Computed values

## Pm-3m PrCd(110) on R3m BaTiO3(11-20)
r2SCAN+rVV10 results
minimum distance across the interface d_min: 2.40 Å
interface dipole (ID): -0.18 eV